Calculated properties

* hydroxylated wurtzite ZnO(0001), with 5.6 bridging OH per nm², surface Zn atom (bonded to H and 3 O; 1.4 Å below the adsorbate-free surface's top heavy atom) beside reacted B2H6 (rearranged), coverage 0.92 per nm²: HSE06 ΔSCF on r2SCAN+rVV10 geometries (remark: its lab check passed, but had no case like this; the slab has an unscreened polarization field; the slab's own field lowers the top's lines by roughly 0.2 eV against the substrate's; other products may be lower) zinc 2p3/2 core-electron binding energy shift (ΔCEBE) from the same level in the substrate 0.49 eV